DFT results

formula & space group & system & theory & result \\
\hline
Tl2HgO2 & P-3m1 & - & r²SCAN+rVV10 & calculated density 9.52 g/cc; decomposition energy (negative if stable) 38 meV atom⁻¹; energy of cohesion 2.81 eV/atom \\
TlNbF3 & Pm-3m & - & r²SCAN & maximum atomic magnetic moment μ_max 1.46 μ_B; saturation magnetisation μ_0M_s 0.00 T; ferromagnetic stabilization energy relative to the lowest competing magnetic order -13 meV per magnetic atom \\
BaSr2Sb2 & P-3m1 & - & PBE & calculated density 4.29 g/cc; decomposition energy (negative if stable) -8 meV atom⁻¹; energy of cohesion 3.15 eV/atom \\
rhombohedral PbZrO3 & R3c & gap: HSE06, wavelength: 589, thickness: 500 & r²SCAN+rVV10 with independent particles and HSE06's gap, at 589 nm & refractive index n at 589 nm (below the direct band gap) 2.40; birefringence at 589 nm (if below the direct band gap) 0.035 \\
Dion–Jacobson layered perovskite CsLaNb2O7 & - & - & r²SCANh & computed lowest direct bandgap 3.17 eV; calculated density 5.51 g/cc; decomposition energy (negative if stable) 8 meV atom⁻¹ \\
W2RuRhB2 & Amm2 & - & r²SCAN & V/N 12 Å^3/atom \\
double perovskite Ba2NiMoO6 & - & - & r²SCAN & calculated density 6.69 g/cc; decomposition energy (negative if stable) -35 meV atom⁻¹; energy of cohesion 5.66 eV/atom \\
PtPb2I & R-3m & - & r²SCAN & calculated density 10.24 g/cc; decomposition energy (negative if stable) 110 meV atom⁻¹; energy of cohesion 3.49 eV/atom; N(EF) 0.28 per eV per atom \\